{"compound": "bare Cu(111) versus hydroxylated monoclinic HfO2(-111), with 2.3 terminal OH and 2.3 bridging OH per nm²", "system": "initial uptake of HfCl4 with no inhibitor, precursor at 10 Pa", "method": "transition-state theory on r2SCAN+rVV10 (no better than guessing on published processes)", "remark": "this method missed its lab check on sticking probabilities; first steps on ideal surfaces, not a film's selectivity; the limits are for a further step that takes 1 s or no time; this approach missed its lab check on selectivity; uptake on crystalline HfO2 may be too high", "lower limit of log10 of the uptake rate on Cu(111) over that on crystalline HfO2 (150 °C)": -3.0, "lower limit of log10 of the uptake rate on Cu(111) over that on crystalline HfO2 (250 °C)": -5.5, "lower limit of log10 of the uptake rate on Cu(111) over that on crystalline HfO2 (350 °C)": -7.2, "upper limit of log10 of the uptake rate on Cu(111) over that on crystalline HfO2 (150 °C)": 0.0, "upper limit of log10 of the uptake rate on Cu(111) over that on crystalline HfO2 (250 °C)": 0.0, "upper limit of log10 of the uptake rate on Cu(111) over that on crystalline HfO2 (350 °C)": 0.0}